DFT results

* HfInNTi (space group P-3m1, trigonal), Ti_In[0] center, supercell of 32 atoms: hybrid DFT (HSE06) D(E) averaged from about 0.4 eV below to about 0.4 eV above EF 0.400 states/eV per atom
* AgBiSTe (100) surface (space group P4/nmm, tetragonal), t_film = 4.7 Å: hybrid DFT (HSE06) theoretical band gap 1.1 eV